Calculated properties

- WMoCo2 (space group Cmmm): r²SCAN formation energy from the elements 0.18 eV atom⁻¹
- RbAgS (space group P63/mmc): PBEsol+D3(BJ) formation energy from the elements -0.80 eV atom⁻¹
- SrCaLa₂Pt₈ (space group C2/m): PBEsol formation energy from the elements -0.80 eV atom⁻¹
- NbWO₄ (space group Cmmm): RPA@r2SCAN formation energy from the elements -2.23 eV atom⁻¹
- V₂W₃C₂N₃ (space group P6̄m2): SCAN formation energy from the elements -0.49 eV atom⁻¹
- YGaO₃ (space group R3̄c): MACE-MPA-0+D3(BJ) (machine-learned potential) formation energy from the elements -2.89 eV atom⁻¹
- Ca₂AgAu (space group Amm2): rSCAN formation energy from the elements -0.58 eV atom⁻¹
- PdAuMg (space group I4mm): HSE06 (remark: doubtful: it includes the strain energy of another functional's geometry) formation energy from the elements -0.60 eV atom⁻¹
- BaZnGa₃ (space group I4̄m2): r²SCAN formation energy from the elements -0.46 eV atom⁻¹
- Sc₂PdAg (space group Fm3̄m): PBEsol formation energy from the elements -0.59 eV atom⁻¹
- Pb2GeSi (space group I212121): HSE06 (remark: doubtful: it includes the strain energy of another functional's geometry) formation energy from the elements 0.31 eV atom⁻¹
- HfZrTa₂N₂ (space group Imma): HSE06 formation energy from the elements -1.20 eV atom⁻¹
- KTlGe (space group P6̄m2): PBEsol+D3(BJ) formation energy from the elements -0.03 eV atom⁻¹
- PtAg₂Cu₄ (space group I4/mmm): rMS-RPBEl formation energy from the elements 0.12 eV atom⁻¹
- Rb3Na2I5 (space group Immm): r²SCAN formation energy from the elements -1.72 eV atom⁻¹
- RbAlO2 (space group I-42d): r2SCAN+D3(BJ) formation energy from the elements -2.83 eV atom⁻¹
- GaAl₃AsP₂Sb (space group Amm2): MACE-MPA-0 (machine-learned potential) formation energy from the elements -0.39 eV atom⁻¹
- Ba2SrHf2O7 (space group I4/mmm): rev-vdW-DF2 (remark: doubtful: it includes the strain energy of another functional's geometry) formation energy from the elements -3.50 eV atom⁻¹
- Ga₂B₂N₂SbAs (space group Cm): r2SCAN+SOC formation energy from the elements -0.11 eV atom⁻¹
- VCrIr₃Co₃ (space group P6̄m2): r²SCAN (remark: doubtful) formation energy from the elements -0.20 eV atom⁻¹
- BiSb3S2Te4 (space group R3m): LDA formation energy from the elements -0.19 eV atom⁻¹
- CdFeSn (space group P4/nmm): optB86b-vdW (remark: doubtful: it includes the strain energy of another functional's geometry) formation energy from the elements 0.18 eV atom⁻¹
- TaRhP (space group P6̄2m): revTPSS formation energy from the elements -0.84 eV atom⁻¹
- Fr₂CuAgO₄ (space group Amm2): HSE06 formation energy from the elements -0.69 eV atom⁻¹